- Al2CuW3 [P2/m, No. 10], at the lattice parameters of Ti3CuAl2: r2SCAN meta-GGA DOS within ~0.2 eV of EF 0.578 states/eV per atom, ħω_p (directional average) 5.210 eV, directionally averaged resistivity–mean free path product 10.48 10⁻¹⁶ Ω m²
- As2C2HfZr3 [P3m1, No. 156]: vdW-DF3-opt1 DOS within ~0.2 eV of EF 0.554 states/eV per atom
- FeSi-type AlPt, under uniaxial strain of +3.6% in the [111] direction, other dimensions fixed: AM05 DOS within ~0.2 eV of EF 0.217 states/eV per atom, E(ε) − E(0) 16.26 meV/atom, uniaxial normal stress (compression negative) 9.771 GPa
- HfNb2Si2C5 [P3m1]: DFT (PBEsol) DOS within ~0.2 eV of EF 0.345 states/eV per atom, isotropic shear modulus μ (Hill approximation) 54.27 GPa, polycrystalline Young's modulus (Hill) 148.9 GPa, C11 325.2 GPa, C12 107.3 GPa, C13 125.8 GPa